First-principles data

Formula; Space group; System; experiment; Method; Remark; Result
TlSr₂Sm₂Ni₂O₉; No. 42; -; -; r²SCAN; 4f moments left out; net spin moment 0.00 μB/atom
HgTiO3; R-3; -; -; r²SCANh; -; calculated bandgap energy 2.82 eV
FeAl₂Si₂; No. 12; -; -; r²SCAN; -; formation enthalpy -0.06 eV atom⁻¹
SrGa₂As₂; No. 194; -; SrGa2As2 (monoclinic, P2/m): density = 5.175 g/cm³ (200 K, X-ray density); r²SCAN; -; "density 5.13 g/cc; formation energy with respect to competing phases 13 meV/atom; cohesive energy 3.42 eV atom⁻¹"
Ru2TiSn; P63/mmc; -; -; r²SCAN+rVV10; -; "density 9.18 g/cc; formation energy with respect to competing phases 483 meV/atom; cohesive energy 5.63 eV atom⁻¹; DOS at E_F 0.99 per eV per atom"
delta′-LiAl3; Pm-3m; (111) surface; -; r²SCAN; -; E_surf 0.81 J m⁻²
Mg₂Ga₂(CN₂)₅; No. 15; -; -; r²SCANh; -; "calculated smallest direct band-gap energy E_g,dir 4.27 eV; density 3.05 g/cc"
Fe₂OsAl₂Si₃; No. 2; -; -; r²SCAN; -; formation enthalpy -0.35 eV atom⁻¹
Mn₃GeO₈; No. 6; -; -; HSE06; -; atomic volume 9.9 Å3/atom
CuRhO₂; No. 194; -; -; r²SCAN+U; -; "density 7.02 g/cc; formation energy with respect to competing phases -49 meV/atom"
Mg₃Cd₅Se₁₆; No. 148; temperature: 600, bands: hse06, carriers: holes, doping: 19; -; strained cells' stresses (r²SCAN+rVV10); -; longitudinal elastic constant c_l (input to AMSET) 95 GPa
Li₂Cu₄TiWTe₈; No. 119; -; -; HSE06; -; density 5.46 g/cc
Ca; No. 139; -; Ca (Fm-3m): resistivity = 3.42 μΩ cm (under normal conditions); r²SCAN; -; resistivity ρ at 300 K 9.1 μΩ cm
tetragonal CsN₃; -; temperature: 300; -; Boltzmann equation in r²SCAN; -; average frequency-normalised phonon linewidth at 300 K (Boltzmann transport, r2SCAN) 57.96 %
Cu₃GaTe₄; No. 31; -; -; r²SCAN; -; net spin moment 0.00 μB/atom
Sb₂S₅; No. 18; -; -; DD-RSH-CAM with spin-orbit coupling; -; calculated bandgap energy 2.67 eV